DFT results

C2EuIr (space group Amm2, No. 38) | DFT-r2SCAN | density 10.37 g/cm³ | energy above competing phases 82 meV/atom | cohesive energy 6.36 eV/atom | states at Fermi level 0.57 per eV per atom
Fe2KNaSe4 (space group I-4, No. 82) | r2SCAN+rVV10 | density 3.80 g/cm³ | energy above competing phases 69 meV/atom | cohesive energy 3.61 eV/atom
GdRh2S (space group P4mm, No. 99) | DFT-r2SCAN | density 9.19 g/cm³ | energy above competing phases 161 meV/atom | cohesive energy 5.47 eV/atom | states at Fermi level 0.38 per eV per atom
TmCuAl (space group Cmcm) | DFT-r2SCAN | density 8.14 g/cm³ | energy above competing phases 75 meV/atom | states at Fermi level 0.57 per eV per atom
Si (space group C2/c) | DFT-PBE | density 2.61 g/cm³ | energy above competing phases 224 meV/atom | cohesive energy 4.33 eV/atom | states at Fermi level 0.22 per eV per atom; vs measured: Si (Fd-3m): density 2.33 g/cm³ (bulk), cohesive energy 4.63 eV per atom (experimental)
Cd2Cl2CuO2 (space group I4/mmm, No. 139) | r2SCAN+rVV10 | density 6.22 g/cm³ | energy above competing phases 153 meV/atom | cohesive energy 3.22 eV/atom
Bi2FGdO4 (space group P4/mmm, No. 123) | DFT-r2SCAN | density 8.69 g/cm³ | energy above competing phases 40 meV/atom | cohesive energy 4.91 eV/atom
CaOsSi (space group P4/nmm) | DFT-r2SCAN | density 7.07 g/cm³ | energy above competing phases -31 meV/atom | cohesive energy 5.50 eV/atom | states at Fermi level 0.37 per eV per atom
F6KPa (space group P-31c, No. 163) | r2SCAN+rVV10 | density 4.25 g/cm³ | cohesive energy 5.47 eV/atom
Tl2Ag3InTe4 (space group Pmc21) | r2SCAN+rVV10 | density 7.62 g/cm³ | energy above competing phases 41 meV/atom | cohesive energy 2.94 eV/atom
Ni2O6RuSc (space group R3, No. 146) | r2SCAN+U | density 5.70 g/cm³
Ag3O4 (space group Pm-3n, No. 223) | DFT-PBE | density 6.60 g/cm³ | energy above competing phases 139 meV/atom | cohesive energy 2.81 eV/atom | states at Fermi level 0.36 per eV per atom